First-principles data

We ran r2SCAN+rVV10 on the band of the bend of OH bonded to Si (mixed with the Si-O stretch of OH bonded to Si; the 3rd highest in wavenumber of 3 such; 2 modes per cell) at the reacting site after the step O-H* + SiMe3Cl → O-SiMe3* + HCl on a-SiO2 with 4.1 surface OH sites per nm² (1.5 nm² surface cell) (remark: such values missed their lab check in r2SCAN+rVV10; one small patch, and a learned potential made the glass; the product may have lower forms) and found that its intensity-weighted ⟨ν̃_harm⟩ is 914 1/cm.

When a complex of Al substituting for Hf and a H interstitial in monoclinic hafnia (charge 0, C1 symmetry, local vibrational mode: the highest of 2, mainly a stretch of O-H) is calculated with PBEsol at r2SCAN's lattice, the harmonic frequency is 3406 1/cm.

We ran rev-vdW-DF2 on the band of the Hf-N stretch of N bonded to two C and Hf (mixed with the rock of CH3 bonded to C; skeletal bend at N bonded to two C and Hf; 2 modes per cell) at the reacting site after the step Si-H* + Hf(NEtMe)4 → Si-Hf(NEtMe)3* + HNEtMe on H-passivated Si(111) surface with one H bonded to each top-layer Si (1.2 nm² surface cell) (remark: the product may have lower forms) and found that its intensity-weighted ⟨ν̃_harm⟩ is 567 1/cm.

We ran PBEsol on the band of the Mo-N stretch of N bonded to Mo and Si (mixed with the twist of NH2 bonded to two Si; one mode per cell) at the reacting site after the step N-H* + MoCl5 → N-MoCl4* + HCl on β-Si3N4(0001) with 6.0 NH2/nm² and 6.0 NH/nm² (1.5 nm² surface cell) (remark: such values missed their lab check in r2SCAN+rVV10; the product may have lower forms) and found that its harmonic vibrational frequency is 1056 1/cm.

We ran r2SCAN on a C interstitial in 4H-silicon carbide (4H polytype, charge 0, Cs symmetry, local vibrational mode: the 3rd highest of 4, mostly of atoms other than the defect's C) (remark: the ground state's spin is unsure) and found that its harmonic frequency is 1033 1/cm and its harmonic wavenumber for ¹²C → ¹³C substitution at a site 1.36 Å from the C atom of the defect is 1002 1/cm.

We ran r2SCAN+rVV10 on the band of the O-H stretch of OH bonded to Mo (one mode per cell) at the reacting site after the step O-MoF5* + H2O → O-MoF4(OH)* + HF (earlier: MoF6 binds at O-H and loses F as HF) on hydroxylated α-Al2O3(0001) surface with 15.3 bridging OH groups per nm² (1.4 nm² surface cell) (remark: such values missed their lab check in r2SCAN+rVV10; the product may have lower forms) and found that its harmonic vibrational frequency is 3756 1/cm, its fundamental frequency in the Morse oscillator model is 3569 1/cm and its harmonic freq. (deuterated, H → D) is 2734 1/cm.

When the band of the symmetric N-C stretch of CH3 bonded to N (mixed with the rock of CH3 bonded to N; 3 modes per cell) at the reacting site after the step Si-H* + Hf(NMe2)4 → Si-Hf(NMe2)3* + HNMe2 on H-saturated Si0.5Ge0.5(100)-(2×1) with one H per dimerized surface atom (1.2 nm² surface cell) is calculated with rev-vdW-DF2 (remark: one random arrangement of the alloy; the product may have lower forms), the intensity-weighted ⟨ν̃_harm⟩ is 935 1/cm.